Calculated properties

With GGA-PBEsol, we obtain for the band of the Mo-O stretch of O bonded to C and three Mo (mixed with the skeletal bend at Mo bonded to 10 Mo and O; the lower in wavenumber of 2 such; one mode per cell) at the reacting site before the step OMe* + H* → MeOH (earlier: MeOH dissociates at a bond to H) on clean (110) surface of molybdenum (1.1 nm² surface cell) a mean length of the stretching bonds of 2.209 Å.
Calculations on the band of the Si-O stretch of OH bonded to Si (mixed with the motion of the slab's own bonds; one mode per cell) at the reacting site after the step O-MoCl3(OH)* + H2O → O-MoCl2(OH)2* + HCl (earlier: MoCl5 binds at O-H and loses Cl as HCl, then H2O replaces the grafted group's Cl with OH, releasing HCl) on OH-terminated α-cristobalite SiO$_{2}$(101) with 4.9 single Si-OH groups per nm² (1.6 nm² surface cell) with rev-vdW-DF2 (remark: the product may have lower forms) yield a mean length of the stretching bonds of 1.635 Å.
With rev-vdW-DF2, we obtain for the band of the C-C stretch of CH3 bonded to C (one mode per cell) at the reacting site before the step Et* + H* → C2H6 (earlier: C2H6 dissociates at a bond to H) on clean (111) surface of rhodium (1.0 nm² surface cell) a mean length of the stretching bonds of 1.521 Å.
Calculations on the band of the Al-O stretch of OH bonded to Al (mixed with the motion of the slab's own bonds; the higher in wavenumber of 2 such; one mode per cell) at the reacting site before the step O-H* + HfCl4 → O-HfCl3* + HCl on a-Al$_{2}$O$_{3}$ terminated by OH at an areal density of 7.2 nm⁻² (1.1 nm² surface cell) with r2SCAN+rVV10 (remark: one small patch, and a learned potential made the glass; other bonds also changed, which the equation doesn't show) yield a mean length of the stretching bonds of 1.716 Å, a Cartesian force constant between the bond's two atoms (along the bond) of 21.6 eV/Å² and a share of the named motion in the band of 65 %.